First-principles data

gas-phase proton-transfer reaction Ti(CH$_3$)(NH$_2$)Cl$_2$ + NH$_3$ → Ti(CH$_3$)(NH$_2$)$_2$Cl + HCl by ωB97X-D3(BJ) → length of the newly formed Ti–N bond in the first product 1.87 Å, BO_Mayer(Ti–N) of the new bond in product 1 1.16, Ti Hirshfeld charge (first product) 0.54 e, newly formed H–Cl bond distance in product 2 1.28 Å, MBO(H–Cl) for the new bond in the second product 0.99
the product complex of the gas-phase protolysis Ti(N(CH3)2)2Cl2 + HCl → Ti(N(CH3)2)Cl3 + HN(CH3)2, singlet by ωB97X-D3(BJ) → r(Ti–N) of the scissile bond 2.35 Å, Mayer bond index of the Ti-N bond that the reaction cleaves 0.36, r(H–Cl) of the scissile bond 2.94 Å, Mayer bond index of the H-Cl bond that the reaction cleaves 0.00, d(Ti–Cl) for the bond formed by the reaction 2.25 Å, Ti-Cl MBO (bond formed on reaction) 1.01
first transition state in the aqueous cleavage of the Ti-N bond of TiF3-NH2 (a cluster model of the oxidised surface of a nitride of Ti) by HO2⁻ (keeping its O-O bond), 3 further explicit waters, etchant at 1 mol/L, a path on which the metal first binds the new group; at this point: Ti-O forms by B3LYP-D4/C-PCM → Ti–N distance to the leaving group 2.234 Å, unsigned wavenumber of the imaginary mode 102 cm-1, forming Ti–O bond distance 2.827 Å, entering group–reaction centre–leaving group angle 92 degrees
the second transition state in the aqueous cleavage of the Ti-N bond of TiF3-NH2 (a cluster model of the oxidised surface of a nitride of Ti) by H3PO4, 3 further explicit waters, etchant at 1 mol/L, a path on which the metal first binds the new group; at this point: H transfer by B3LYP-D4/C-PCM → Ti–N distance to the leaving group 2.199 Å, unsigned wavenumber of the imaginary mode 330 cm-1
transition state in the aqueous cleavage of the Ti-N bond of TiF3-NH2 (a cluster model of the oxidised surface of a nitride of Ti) by acid hydrolysis with H3O⁺, 3 further explicit waters, etchant at 1 mol/L, hydrolysis; at this point: Ti-N breaks by B3LYP-D4/C-PCM → Ti–N distance to the leaving group 3.232 Å, unsigned wavenumber of the imaginary mode 125 cm-1
isolated-molecule (gas-phase) reaction Ti(N(CH$_3$)$_2$)4 + H$_2$O$_2$ → Ti(N(CH$_3$)$_2$)3(OOH) + HN(CH$_3$)$_2$ by ωB97X-D3(BJ) → reacting Ti-N bond length in reactant 1 1.90 Å, Mayer bond order in reactant 1 of the Ti–N bond involved in the reaction 0.96, atomic charge of Ti in the first reactant from Hirshfeld population analysis 0.51 e, length of the hydrogen–oxygen bond that reacts in the second reactant 0.97 Å, H-O Mayer BO (reacting bond, reactant 2) 0.98